{"compound": "In₃Cu₃Ni₄", "space_group": "P3̄m1, #164", "system": "Au at the Cu position (6-fold site), substituted fraction x = 1/9", "method": "r²SCAN-L", "substitution energy [eV]": -0.2}